[HISS] near-interface oxygen vacancy in a-SiO2/a-InGaZnO4, structural model 2, z = 6.6 Å into a-InGaZnO4 (z = 0 at interface 1), bonding neighbors: 3 Ga, 1 In (remark: one site in one model; the glass itself may hold the carrier; a nearby site is lower; a lower state of another sort isn't counted; a lower structure may be missing; the same calculation in HSE06 missed its lab check): transition level above valence band of amorphous InGaZnO4 (+2/0) = 2.83 eV